Q: What does DFT-r2SCAN give for the (100) surface of YAgSe2 (Pnma)?
A: The surface energy per unit area is 0.5 J m⁻².

Task: estimate the DFT-HSE06 result for Na$_4$Ga$_3$Ge$_3$O$_{12}$(OH) (P6$_3$).
Answer: computed direct band gap 3.56 eV and computed band gap with SOC 3.54 eV

Q: What does DFT-r2SCAN give for the Hf$_2$PdN(0 0 1) surface (P4/nmm)?
A: The surface energy per unit area is 1.9 J m⁻².

Task: estimate the derived from HSE06, and from the study of doping limits (r2SCAN+rVV10, against HSE06's band edges) result for Zn3InAl5Se12 (C2).
Answer: Fermi energy range ΔE$_F$ between the two doping limits 0.52 eV

Task: estimate the DFT-HSE06 result for sainfeldite (Ca$_5$(HAsO$_4$)$_2$(AsO$_4$)$_2$·4H$_2$O).
Answer: computed bandgap 6.0 eV

Q: What does G0W0 with spin-orbit coupling give for InGa3(BO3)4 (R32)?
A: The computed bandgap is 5.4 eV.

Task: estimate the r2SCAN+rVV10 result for Cs$_4$AsO$_3$ (P-3m1) (remark: the magnetic order is undecided).
Answer: magnetization M 0.1 μB/atom

Task: estimate the r2SCAN+rVV10 result for Cs$_6$Mg$_5$RuBr$_{18}$ (P-31m).
Answer: volume 31 Å3/atom

Task: estimate the r2SCAN+rVV10 result for Cs2Cd6S7 (P42nm).
Answer: mass per unit volume 4.80 g/cc, decomposition energy ΔE$_d$ (compound minus competing phases) 21 meV atom⁻¹ and cohesive energy 3.01 eV/atom

Task: estimate the DFT-r2SCAN result for NbAg (Cmme).
Answer: mass per unit volume 9.48 g/cc, cohesive energy 4.55 eV/atom and density of states at the Fermi level 0.59 per eV per atom

Q: What does RPBE give for the (101) surface of RhIrGe2 (Pmn21)?
A: The adsorption energy of atomic hydrogen at the GGA-RPBE level is -0.35 eV, the adsorption energy of atomic sulfur at the GGA-RPBE level is -0.76 eV and the ΔE_H* − ΔE_S* (RPBE) is 0.42 eV.

Q: What does DFT-r2SCAN give for Ti$_{10}$SiSb$_5$ (I422)?
A: The computed bandgap is 0.0 eV.

Q: What does DFT-r2SCAN give for CsBiO$_2$ (Pbcm)?
A: The volume is 26 Å3/atom.

Task: estimate the DFT-r2SCAN result for the NaAgAl$_2$(CO$_3$)$_2$(OH)$_4$(1 0 1) surface (C2/m).
Answer: surface energy per unit area 0.4 J m⁻²

Task: estimate the DFT-r2SCAN result for CaY8Bi7Te24 (R3m).
Answer: magnetization M 0.0 μB/atom

Q: What does HSEsol give for ZnAl$_4$SiAs$_6$ (I-42d)?
A: The computed direct band gap is 1.85 eV, the computed band gap with SOC is 1.76 eV, the mass per unit volume is 4.09 g/cc and the decomposition energy ΔE$_d$ (compound minus competing phases) is 11 meV atom⁻¹.